Calculated properties

compound, symmetry, functional, remark, result, measured
monoclinic LaAuZn11, "C2/m, #12", DFT-r2SCAN, -, interband imaginary permittivity ε″ at 0.5 eV 103; interband imaginary permittivity ε″ at 0.75 eV 67; interband imaginary permittivity ε″ at 1 eV 45; interband imaginary permittivity ε″ at 1.25 eV 41; interband imaginary permittivity ε″ at 1.5 eV 36; interband imaginary permittivity ε″ at 2 eV 32, -
monoclinic Na5NpSe6, "C2/m, #12", r²SCAN+rVV10, -, formation energy -1.16 eV per atom, -
tetragonal Sr2NiRh4Sb3, "P-4m2, #115", DFT-r2SCAN, -, Js 0.063 T; spin polarization at the Fermi level -1 %, -
monoclinic La5Rh2O12, "C2/m, #12", DFT-r2SCAN, -, energy offset ΔE to the next same-spin valence band 0.32 eV, -
orthorhombic YScPd, "Pnma, #62", DFT-r2SCAN, -, ratio of absorption cross-section to particle volume for a small sphere suspended in water at wavelengths of 400 to 700 nm 22 μm²/μm³; ratio of absorption cross-section to particle volume for a small sphere suspended in water at wavelengths of 700 to 1350 nm 6.4 μm²/μm³, -
HgCd4O5, I4/m, DFT-r2SCAN, -, interband imaginary permittivity ε″ at 3 eV 4.2; interband imaginary permittivity ε″ at 5 eV 4.8, -
monoclinic Mn3O4, "C2/m, #12", r²SCAN+U, -, hole effective mass at 7° from the c axis 2.0 m_e; hole effective mass along b 4.0 m_e; effective hole mass along a direction tilted 7° from the normal to the b–c plane 4.8 m_e, -
RbGd2F7, Cmmm, DFT-r2SCAN, -, B/G 2.90; speed of longitudinal sound waves 4.04 km/s; speed of sound (transverse waves) 1.96 km/s; mean acoustic wave velocity 2.21 km/s; θD 250 K; κ_min 0.64 W m⁻¹ K⁻¹, -
orthorhombic ZnF2, "Cmce, #64", r²SCAN+rVV10, -, calculated smallest direct gap 4.63 eV, ZnF2 (P42/mnm): band gap = 7.0 eV
tetragonal Sc5PtIn4, "P4/mmm, #123", DFT-r2SCAN, "metallic, and in good metals electrons carry most of the heat", B/G 2.15; speed of longitudinal sound waves 4.33 km/s; speed of sound (transverse waves) 2.32 km/s; mean acoustic wave velocity 2.59 km/s; θD 277 K; κ_min 0.65 W m⁻¹ K⁻¹, -
orthorhombic Hf3Ir2Si3, "Cmcm, #63", DFT-r2SCAN, -, formation energy -1.04 eV per atom, -
monoclinic Rh2PtZn, "C2/m, #12", DFT-r2SCAN, -, average volume per atom 14.0 A^3/atom, -
Ti5FeSb3, P63/mcm, DFT-r2SCAN, -, calculated band gap Eg 0.00 eV, -
monoclinic CoInTiSe3, "P2_1/m, #11", r²SCAN shifted to the HSE06 gap, -, n(589 nm) at 40° from c 3.69; index of refraction at 22° to the a-axis for a wavelength of 589 nm 3.86; principal refractive index at 589 nm (17° from b) 3.99, -
orthorhombic V2RuB2, "Cmmm, #65", DFT-r2SCAN, -, N(EF) 0.61 per eV per atom, -
tetragonal Ni12IrCu3, "P4/mmm, #123", DFT-r2SCAN, -, (ρλ)_max (worst transport axis) 16.8 ×10⁻¹⁶ Ω m²; current spin polarisation P 43 %, -
monoclinic Ba3LaAl2O8, "P2/c, #13", r²SCAN shifted to the HSE06 gap, -, calculated absorption onset relative to the band gap 0.07 eV; energy at which direct absorption first reaches 10 per micrometre 2.59 eV; α_dir(589 nm) 0.00 per μm; limiting efficiency of a 0.5-micrometre-thick solar cell based on the direct absorption spectrum 11.2 %, -
monoclinic Cs2Ca2P6O18·2H2O, "P2_1/c, #14", r²SCAN shifted to the HSE06 gap, -, n(589 nm) at 38° from c 1.53; index of refraction at 12° to the a-axis for a wavelength of 589 nm 1.55; refractive index n along [010] at λ = 589 nm 1.56, -
YPdCuSi2, I-4m2, DFT-r2SCAN, -, hyperbolic bandwidth 0.00 eV; mean imaginary part of the interband dielectric function from 800 to 2500 nm 21, -
orthorhombic RbK3P2O7, "C222_1, #20", DFT-r2SCAN, -, me*[001] 0.56 m_e; effective electron mass in the b direction 0.58 m_e; effective mass of electrons along the crystallographic a axis 0.60 m_e, -
tetragonal ScMgRu4Ga2, "P4/mmm, #123", DFT-r2SCAN, -, optical reflectivity R at 450 nm 42 %; optical reflectivity R at 550 nm 36 %; optical reflectivity R at 633 nm 46 %; optical reflectivity R at 650 nm 51 %, -
orthorhombic CsAgThSe3, "Cmcm, #63", r²SCAN+rVV10, -, average Bader volume of Cs 37.4 Å^3; average Bader volume of Ag 21.2 Å^3; average Bader volume of Th 21.8 Å^3; average Bader volume of Se 35.5 Å^3, -
Zr3GeN, Cmcm, DFT-r2SCAN, -, formation energy -1.30 eV per atom, -
orthorhombic Ca5Zn2N, "Pnma, #62", DFT-r2SCAN, -, magnetization M 0.00 μB/atom, -